Computed values

At the PBE level, Al₈CoCu₂Pt (C222, orthorhombic) shows a density of 5.518 g/cm³, a mean distance to the nearest neighbour of 2.509 Å, a lattice constant a of 4.911 Å, a lattice constant b of 8.579 Å, a lattice constant c of 8.528 Å and a mean distance from the Co site to its 10 nearest neighbours of 2.512 Å.
At the PBEsol level, PbPTe3 (P21/c) shows a density of 6.806 g/cm³, a mean distance to the nearest neighbour of 2.586 Å, a lattice constant a of 7.512 Å, a lattice constant b of 7.962 Å, a lattice constant c of 12.20 Å and a β of the conventional cell of 123.9 °. When PbPTe3 (phase not stated) is measured, the density is 6.73 g/cm³.
According to PBE, O₆ScSn₂Ta (Pmm2, orthorhombic) has a density of 6.437 g/cm³, a mean distance to the nearest neighbour of 2.009 Å, a lattice constant a of 3.942 Å, a lattice constant b of 8.022 Å, a lattice constant c of 4.563 Å and a mean distance from the Sn site to its 6 nearest neighbours of 2.551 Å.
According to PBEsol, LaGdCuO4 (Cmcm) has a density of 7.560 g/cm³, a mean distance to the nearest neighbour of 2.139 Å, a lattice constant a of 5.535 Å, a lattice constant b of 12.18 Å and a lattice constant c of 5.523 Å.